DFT results

We ran DFT-r2SCAN on orthorhombic Mg-Zn-Bi compound Mg6ZnBi (Amm2) and found that its volume is 22.3 Å^3/atom.